| formula | symmetry | case | theory | result |
|---|---|---|---|---|
| FeRhAs2 | Pmn21, no. 31 | - | DFT-PBEsol | density of electronic states g(E) within roughly 0.4 eV on either side of the Fermi level 0.542 states/eV per atom |
| Mn2FeGe3 | Cmmm, no. 65 | neutral germanium antisite on the iron site, 36-atom supercell | DFT (LDA) | density of electronic states g(E) within roughly 0.4 eV on either side of the Fermi level 0.597 states/eV per atom; spin polarization near the Fermi level -18.16 %; total magnetic moment per cell 30.82 μ_B; largest on-site spin moment 2.235 μ_B |